Q: What does DFT-PBEsol give for BCd2ClN2 (C2/c, monoclinic)?
A: The computed minimum direct band gap is 2.040 eV.

Task: estimate the TASK result for ordered MgS0.5Se0.5 (P-4m2, tetragonal) (+1% equibiaxial strain in (100)).
Answer: computed minimum direct band gap 4.926 eV

Task: estimate the hybrid DFT (HSE06) result for zinc tungsten oxide (I4_1/a, tetragonal).
Answer: computed minimum direct band gap 3.597 eV

Task: estimate the revM06 result for K2N3I (P4/mbm).
Answer: computed minimum direct band gap 6.710 eV

Q: What does DFT-PBEsol give for Al8PAs6Sb (R3m)?
A: The computed minimum direct band gap is 0.758 eV.

Task: estimate the BEEF-vdW result for Ra2YSbO6 (Immm) (on the lattice of Ra2YBiO6).
Answer: computed minimum direct band gap 2.712 eV

Q: What does hybrid DFT (HSE06) give for CsLi2ScBr6 (cesium lithium scandium bromide) (R-3, rhombohedral)?
A: The computed minimum direct band gap is 4.789 eV.

Task: estimate the DFT-PBEsol result for AsGeSb3SiZn2 (P1, triclinic) (remark: doubtful: the gap is so narrow that the bands may be crossed or inverted).
Answer: computed minimum direct band gap 0.185 eV

Task: estimate the HISS+SOC result for Ag2ZnGeTe4 (I-4).
Answer: computed minimum direct band gap 1.067 eV

Q: What does B1WC give for Cu2LaO2Te2Y (P4mm, tetragonal)?
A: The computed minimum direct band gap is 2.420 eV.

Q: What does LMBJ give for YScAl2N4 (C2/m) (+1.5% biaxial strain in the (001) plane)?
A: The computed minimum direct band gap is 2.497 eV.

Task: estimate the hybrid DFT (HSE06) result for scandium orthotantalate (C2/c, monoclinic) (using the YTaO4 cell parameters).
Answer: computed minimum direct band gap 5.365 eV

Task: estimate the DFT (r2SCAN) result for AlInLi2S3Se (P1, triclinic).
Answer: computed minimum direct band gap 3.217 eV

Q: What does M05 give for CsSrTlI6 (cesium strontium thallium iodide) (P312, trigonal) (using the CsSrInI6 cell parameters)?
A: The computed minimum direct band gap is 2.925 eV.

Task: estimate the PBE0 result for ordered Cd0.25Zn0.75Te (R3m, rhombohedral) (uniaxial strain ∥ [11-20]: +1.5%).
Answer: computed minimum direct band gap 2.513 eV

Task: estimate the DD-RSH-CAM result for ordered MgS0.2Se0.8 (Immm, orthorhombic) (at 6 GPa).
Answer: computed minimum direct band gap 3.228 eV

Experiment gives unstrained KGaSnS4 (cubic, Pa-3) a band gap of 2.1 eV.
Task: estimate the hybrid DFT (HSE06) result for KGaSnS4 (potassium gallium tin sulfide) (I-4, tetragonal) (+1.5% equibiaxial strain in (001)).
Answer: computed minimum direct band gap 3.434 eV

Task: estimate the DD-RSH-CAM result for CsAgOsO4 (cesium silver osmium oxide) (I-4, tetragonal) (using the CsNaOsO4 cell parameters).
Answer: computed minimum direct band gap 3.756 eV

Task: estimate the AM05 result for Be3Zn3Se5Te (P3m1).
Answer: computed minimum direct band gap 0.914 eV

Q: What does hybrid DFT (HSE06) give for Cd2PbSTe3Zn (Amm2, orthorhombic)?
A: The computed minimum direct band gap is 0.975 eV.

Q: What does DFT (LDA) give for As6SiSn5 (Cm, monoclinic)?
A: The computed minimum direct band gap is 0.207 eV.

Task: estimate the GW (G0W0@r2SCAN) result for Al3AsPSb (C222, orthorhombic) (uniaxial strain ∥ [010]: -2%).
Answer: computed minimum direct band gap 1.857 eV

Experimentally, Cd0.4Zn0.6O (alloy, wurtzite, P63mc) has an optical gap of 2.95 eV (direct, electrodeposited polycrystalline film, optical transmission).
Q: What does GW (G0W0@HSE06) give for ordered Cd0.4Zn0.6O (Cm, monoclinic)?
A: The computed minimum direct band gap is 1.817 eV.

Task: estimate the hybrid DFT (HSE06) result for Ca2AlTaO6 (calcium aluminum tantalum oxide) (Fm-3m, cubic).
Answer: computed minimum direct band gap 5.192 eV